| Formula | Case | Method | Remark | Favoured charge state with the Fermi level at the valence band edge of monoclinic HfO$_2$ [e] | Lowest-energy charge state with E$_F$ at the CBM of monoclinic HfO$_2$ [e] |
|---|---|---|---|---|---|
| an O vacancy with added 2 H near the interface of monoclinic HfO2(001) on amorphous SiO2 | 2.5 Å into the monoclinic HfO2 from interface 1 | r²SCAN | one site in one model; shallow levels aren't counted; the passivant doesn't stay bonded at the defect; its depth differs with its charge | 4 | -2 |